Within r2SCAN, a silicon-on-nitrogen substitution in orthorhombic InGaNSb (space group Pmn2_1, No. 31) (substituted fraction x = 1/8) is found to have a substitutional energy of 0.06 eV.
orthorhombic ScRu2As2 (space group Fmmm, No. 69) was studied in HSE06, where its D(E) averaged from about 0.4 eV below to about 0.4 eV above EF equals 0.281 states/eV per atom.
orthorhombic PdPtF8 (space group Imm2, No. 44) was studied in BLYP (remark: doubtful), where its directional harmonic mean hole mass ⟨1/mh*⟩⁻¹ equals 3.231 mₑ.
monoclinic potassium ditungstate (space group P2_1/c, No. 14) was studied in r2SCAN, where its calculated smallest direct gap equals 3.329 eV.
Within LDA, an orthorhombic titanium monoselenide(110) slab (space group Pnma, No. 62) (film thickness 7.5 Å) is found to have an E_vac − EF of 3.99 eV.
Within r2SCAN, neutral tin on the tantalum site in tetragonal TaSn2 (space group I4/mcm, No. 140) (24 atoms/cell) is found to have a mean outward displacement of first-shell atoms from the defect site of 0.125 Å and a displacement d_max of the most displaced host atom of 0.189 Å.
Within PBEsol, a lead-on-indium substitution in monoclinic In2GeSiO7 (space group Cm, No. 8) (substituted fraction x = 1/6) is found to have a total spin moment ms of the cell of 0.926 μ_B and a highest spin moment of any atom of 0.171 μ_B.
a tetragonal AgCu2Al2(100) slab (space group P4/mbm, No. 127) (film thickness 10.7 Å) was studied in r2SCAN, where its D(E) averaged from about 0.2 eV below to about 0.2 eV above EF equals 0.218 states/eV per atom.